Simulation summary

Calculations on an Y substitutional on Zr (site 3 of 3) in Hf₃Zr₂Sn intermetallic (space group Pmm2, no. 25) (site fraction 1/8) with DFT-PBEsol yield a ΔE_sub of 0.52 eV.
With DFT-PBEsol, we obtain for a Sb substitutional on Te in cesium gold telluride (CsAuTe) (space group Pmma, no. 51) (-2.4% (001) epitaxial strain, dopant fraction 1/8) a ΔE_sub of 1.38 eV.